Simulation summary

* C15 NbCo2, +3% strain along [111], no Poisson relaxation: HSE06 density of states within about 0.2 eV of the Fermi level 0.899 states/eV per atom, energy relative to the unstrained cell 11.92 meV/atom, uniaxial stress, positive in tension 10.04 GPa
* Ta4GaSi (#97), lattice parameters set to Zr4GaSi values: WC density of states within about 0.2 eV of the Fermi level 0.655 states/eV per atom
* Ti2FeIr2PtAl2 (#115): optB88-vdW density of states within about 0.2 eV of the Fermi level 0.422 states/eV per atom, spin polarisation near the Fermi level -2.41 %, largest spin moment on one atom 0.562 μB
* L12 Ni3Pd (Pm-3m): WC density of states within about 0.2 eV of the Fermi level 1.648 states/eV per atom, mean Fermi velocity 2.586 10⁵ m/s, spin polarisation near the Fermi level -77.59 %, largest spin moment on one atom 0.744 μB
* CdLaPt2Al2 (#164): mBEEF density of states within about 0.2 eV of the Fermi level 0.412 states/eV per atom
* Ga2NSb (#26), +2.4% uniaxial deformation along [100]: optPBE-vdW density of states within about 0.2 eV of the Fermi level 0.213 states/eV per atom, energy relative to the unstrained cell 2.564 meV/atom, uniaxial stress, positive in tension 1.765 GPa
* Mg3Y3CuSi2 (P-62m): WC density of states within about 0.2 eV of the Fermi level 0.311 states/eV per atom
* CaRhNiGa2 (#119): r²SCAN+rVV10 density of states within about 0.2 eV of the Fermi level 0.405 states/eV per atom
* Ta2AlC MAX phase (#194), -1% biaxial strain parallel to (11-20): PBEsol density of states within about 0.2 eV of the Fermi level 0.334 states/eV per atom, energy relative to the unstrained cell 3.673 meV/atom, mean in-plane stress, positive in tension -4.081 GPa
* gamma''-NbNi3 (#139), +2% strain along [001], no Poisson relaxation: r²SCAN density of states within about 0.2 eV of the Fermi level 0.406 states/eV per atom, mean Fermi velocity 4.144 10⁵ m/s, energy relative to the unstrained cell 4.907 meV/atom, uniaxial stress, positive in tension 6.381 GPa
* Ti4Zn (#139): r²SCAN density of states within about 0.2 eV of the Fermi level 1.204 states/eV per atom
* ScPdCuSn (F-43m): PBEsol density of states within about 0.2 eV of the Fermi level 0.365 states/eV per atom, mean Fermi velocity 5.388 10⁵ m/s, shear modulus (Hill average) 32.23 GPa, Young's modulus (Hill average) 89.19 GPa, elastic constant C11 140.7 GPa, elastic constant C12 121.2 GPa
* ordered Ti0.8Zr0.2 (#87): r²SCAN density of states within about 0.2 eV of the Fermi level 1.347 states/eV per atom, Drude plasma energy (mean over directions) 3.137 eV, Drude plasma energy (in the basal plane) 3.361 eV, Drude plasma energy (along c) 2.631 eV, resistivity times mean free path, ρλ (mean over directions) 15.21 10⁻¹⁶ Ω m², resistivity times mean free path, ρλ (in the basal plane) 13.80 10⁻¹⁶ Ω m²
* ZrCu2Ga (Fm-3m), -2.25% uniaxial strain along [111], other dimensions held: r²SCAN+rVV10+SOC density of states within about 0.2 eV of the Fermi level 0.274 states/eV per atom, mean Fermi velocity 7.981 10⁵ m/s, energy relative to the unstrained cell 5.777 meV/atom, uniaxial stress, positive in tension -5.985 GPa
* Nb3TiC2N2 (#25): HSE12+SOC density of states within about 0.2 eV of the Fermi level 0.290 states/eV per atom
* iron pernitride (FeN2) (#58), lattice parameters set to RuN2 values: HSE06 density of states within about 0.2 eV of the Fermi level 0.274 states/eV per atom, spin polarisation near the Fermi level 1.42 %, largest spin moment on one atom 3.594 μB
* Ba3MgO (#221): r²SCAN density of states within about 0.2 eV of the Fermi level 0.898 states/eV per atom, shear modulus (Hill average) 12.42 GPa, Young's modulus (Hill average) 32.56 GPa, elastic constant C11 36.32 GPa, elastic constant C12 24.96 GPa, elastic constant C44 20.81 GPa
* cobalt monosilicide (CoSi) (#62), -1.2% biaxial strain parallel to (001): SCAN density of states within about 0.2 eV of the Fermi level 0.439 states/eV per atom
* IrPd (#187): HSE06 density of states within about 0.2 eV of the Fermi level 1.264 states/eV per atom, mean Fermi velocity 3.613 10⁵ m/s, shear modulus (Hill average) 53.28 GPa, Young's modulus (Hill average) 150.5 GPa, elastic constant C11 410.0 GPa, elastic constant C12 238.0 GPa
* BaGa5 (#191): PBEsol density of states within about 0.2 eV of the Fermi level 0.473 states/eV per atom, Drude plasma energy (mean over directions) 6.040 eV, Drude plasma energy (in the basal plane) 7.013 eV, Drude plasma energy (along c) 3.325 eV, resistivity times mean free path, ρλ (mean over directions) 11.79 10⁻¹⁶ Ω m², resistivity times mean free path, ρλ (in the basal plane) 9.242 10⁻¹⁶ Ω m²
* Sc2AlN (#194): HSE06 density of states within about 0.2 eV of the Fermi level 0.423 states/eV per atom, shear modulus (Hill average) 86.54 GPa, Young's modulus (Hill average) 207.9 GPa, elastic constant C11 232.9 GPa, elastic constant C12 60.57 GPa, elastic constant C13 53.42 GPa
* MoRuAl (#107): WC density of states within about 0.2 eV of the Fermi level 0.524 states/eV per atom, mean Fermi velocity 4.321 10⁵ m/s, Drude plasma energy (mean over directions) 4.551 eV, Drude plasma energy (in the basal plane) 4.668 eV, Drude plasma energy (along c) 4.306 eV, resistivity times mean free path, ρλ (mean over directions) 11.89 10⁻¹⁶ Ω m²
* PtPd3 (Pmm2): LDA density of states within about 0.2 eV of the Fermi level 2.124 states/eV per atom, mean Fermi velocity 2.289 10⁵ m/s
* Ti2Rh (I4/mmm), -0.5% biaxial strain in the (100) plane: r²SCAN+D3(BJ)-ATM density of states within about 0.2 eV of the Fermi level 0.424 states/eV per atom, mean Fermi velocity 4.396 10⁵ m/s, energy relative to the unstrained cell 0.790 meV/atom, mean in-plane stress, positive in tension -1.661 GPa
* CuAl2-type Zr2Ni: PBEsol density of states within about 0.2 eV of the Fermi level 1.035 states/eV per atom
* Zr4Si2CN (#164): r²SCAN-L density of states within about 0.2 eV of the Fermi level 0.397 states/eV per atom
* LaGe2Al2 (#139): PBEsol+SOC density of states within about 0.2 eV of the Fermi level 0.423 states/eV per atom
* PdAl2 (Fm-3m), +3.6% biaxial strain in the (001) plane: optPBE-vdW density of states within about 0.2 eV of the Fermi level 0.402 states/eV per atom, mean Fermi velocity 10.12 10⁵ m/s, energy relative to the unstrained cell 17.17 meV/atom, mean in-plane stress, positive in tension 4.205 GPa
* ordered Mg0.5Zn1.5Ag (#191): OFR2 density of states within about 0.2 eV of the Fermi level 0.295 states/eV per atom
* tetragonal yttrium disilicide: r²SCAN+D3(BJ)-ATM+SOC density of states within about 0.2 eV of the Fermi level 0.402 states/eV per atom
* ZrAuGe2 (P4/nmm), on the lattice of ZrCuGe2: HSE12s (remark: doubtful: the k-mesh, or the interpolation on it, may be too coarse) density of states within about 0.2 eV of the Fermi level 0.386 states/eV per atom
* ScZr2Al (#139): optB88-vdW density of states within about 0.2 eV of the Fermi level 1.037 states/eV per atom, mean Fermi velocity 3.360 10⁵ m/s